## TaIr₂Ga (space group P4/mmm), neutral Hᵢ, 32-atom host supercell
HSE06 hybrid DFT results
density of states within about 0.4 eV of the Fermi level: 0.287 states/eV per atom

## CaRhZn (space group Pnma)
r2SCAN+SOC results
density of states within about 0.4 eV of the Fermi level: 0.411 states/eV per atom